DFT results

CdHg2SnTe4 (I-4), same cell size and shape as CdHg2ZnTe4
functional: DFT-PBEsol
lowest optical phonon at the zone centre (negative if imaginary): -40.07 cm⁻¹

LaAgZnAl2 (I-4m2)
functional: DFT-HSE06
lowest optical phonon at the zone centre (negative if imaginary): 70.50 cm⁻¹

Ni2Co3Pd (P-6m2), under biaxial strain of -1% in the (11-20) plane
functional: DFT-r2SCAN
lowest optical phonon at the zone centre (negative if imaginary): 65.92 cm⁻¹

HfNb2C2 (Immm)
functional: PET-MAD-S 1.6 (machine-learned potential)
lowest optical phonon at the zone centre (negative if imaginary): 139.3 cm⁻¹

CaMg5As4 (P-3m1), under biaxial strain of -1.5% in the (10-10) plane
functional: HSE12
lowest optical phonon at the zone centre (negative if imaginary): 65.25 cm⁻¹

half-Heusler HfPtPb (F-43m)
functional: DFT-PBEsol
lowest optical phonon at the zone centre (negative if imaginary): 131.1 cm⁻¹
birefringence (extraordinary less ordinary index): 0.000

Hf2V3Mn (R-3m)
functional: DFT-PBEsol
lowest optical phonon at the zone centre (negative if imaginary): 148.0 cm⁻¹

orthorhombic yttrium indate, (001) biaxial strain, ε∥ = +3%, ε⊥ = 0
functional: CHGNet 0.3.0+D3(BJ) (machine-learned potential)
lowest optical phonon at the zone centre (negative if imaginary): 74.93 cm⁻¹

Sr6S5Se (C2/m), +2.25% biaxial strain in the (001) plane, other dimensions held
functional: DFT-r2SCAN
lowest optical phonon at the zone centre (negative if imaginary): 90.21 cm⁻¹

MgFePt2 (P4/mmm), +0.5% biaxial strain in the (001) plane
functional: DFT-PBEsol
lowest optical phonon at the zone centre (negative if imaginary): 83.57 cm⁻¹

CsCaCO3F (P-6m2), same cell size and shape as CsPbCO3F
functional: DFT-r2SCAN
lowest optical phonon at the zone centre (negative if imaginary): -145.9 cm⁻¹
mean electronic relative permittivity: 2.402
long-wavelength refractive index (mean over directions): 1.550
birefringence (extraordinary less ordinary index): -0.106

BaNi2Cd (R-3m)
functional: DFT-PBEsol
lowest optical phonon at the zone centre (negative if imaginary): 51.27 cm⁻¹

SiH3I (Pmn2_1), at 3 GPa
functional: rVV10
lowest optical phonon at the zone centre (negative if imaginary): 54.67 cm⁻¹

ReMo2Mn (F-43m)
functional: DFT-PBEsol
remark: not the ground state
lowest optical phonon at the zone centre (negative if imaginary): 104.7 cm⁻¹

Cs2Li4Br5Cl (I-42m)
functional: DFT-r2SCAN
lowest optical phonon at the zone centre (negative if imaginary): 47.29 cm⁻¹

B3GaP4 (P3m1)
functional: GFN1-xTB (tight binding)
lowest optical phonon at the zone centre (negative if imaginary): 53.29 cm⁻¹

Co2AlGe2 (P-3m1), (0001) biaxial strain, ε∥ = +2%, ε⊥ = 0
functional: DFT-r2SCAN
lowest optical phonon at the zone centre (negative if imaginary): 134.9 cm⁻¹

Sc2PBi (P63/mmc), at 1.5 GPa
functional: DFT-r2SCAN
lowest optical phonon at the zone centre (negative if imaginary): 60.00 cm⁻¹

LuP2O4Cl (P4/mmm)
functional: MACE-MPA-0 (machine-learned potential)
lowest optical phonon at the zone centre (negative if imaginary): -445.3 cm⁻¹

Na4H3F (I4/mmm)
functional: DFT-HSE06
lowest optical phonon at the zone centre (negative if imaginary): 144.6 cm⁻¹

CuAu-ordered AgInSe2 (P-4m2)
functional: DFT-r2SCAN
lowest optical phonon at the zone centre (negative if imaginary): 30.29 cm⁻¹
mean lattice thermal conductivity at 300 K: 1.278 W/(m K)
lattice thermal conductivity across the c axis at 300 K: 1.389 W/(m K)
mean lattice thermal conductivity at 300 K with a single isotope of each element: 1.283 W/(m K)
experiment: AgInSe2 (I-42d): thermal conductivity = 3 W/(m K) (298 K); AgInSe2 (chalcopyrite, I-42d): thermal conductivity = 3 W/(m K) (300 K)

TiZrSnSe6 (R3)
functional: rVV10
lowest optical phonon at the zone centre (negative if imaginary): 38.43 cm⁻¹

RbHg2InSe4 (I222), on the lattice of CsHg2InSe4
functional: DFT-PBEsol
lowest optical phonon at the zone centre (negative if imaginary): 25.79 cm⁻¹
mean electronic relative permittivity: 6.081
long-wavelength refractive index (mean over directions): 2.466

AuCuIn2Te4 (I-4)
functional: DFT-r2SCAN
lowest optical phonon at the zone centre (negative if imaginary): 29.81 cm⁻¹

silicon(IV) sulfide (Pna2_1), under biaxial strain of +1.5% in the (001) plane
functional: PET-OMAD-S (machine-learned potential)
lowest optical phonon at the zone centre (negative if imaginary): 81.62 cm⁻¹

Ba3O2S (P-3m1)
functional: DFT-PBEsol
lowest optical phonon at the zone centre (negative if imaginary): 44.38 cm⁻¹
mean electronic relative permittivity: 4.782
long-wavelength refractive index (mean over directions): 2.187

Rh2AgIn (P4/mmm), on the lattice of Rh2ZnIn
functional: DFT-r2SCAN
lowest optical phonon at the zone centre (negative if imaginary): 162.1 cm⁻¹

Pb3Sn3SeS5 (Cm), under biaxial strain of -0.75% in the (100) plane
functional: DFT-HSE06
lowest optical phonon at the zone centre (negative if imaginary): 42.12 cm⁻¹

Mg4ZnSe5 (R3m)
functional: PET-OMat-S (machine-learned potential)
lowest optical phonon at the zone centre (negative if imaginary): 31.55 cm⁻¹
mean lattice thermal conductivity at 300 K: 10.93 W/(m K)
lattice thermal conductivity across the c axis at 300 K: 12.16 W/(m K)
mean lattice thermal conductivity at 300 K with a single isotope of each element: 11.52 W/(m K)

NbS2F2 (P-1), at 2 GPa
functional: r2SCAN+D3(BJ)
lowest optical phonon at the zone centre (negative if imaginary): 126.3 cm⁻¹

ZrSiGe2O8 (Immm), at 5 GPa
functional: DFT-PBEsol
lowest optical phonon at the zone centre (negative if imaginary): -91.20 cm⁻¹

Ga2AlBSb4 (P3m1)
functional: MACE-MPA-0 (machine-learned potential)
lowest optical phonon at the zone centre (negative if imaginary): 38.94 cm⁻¹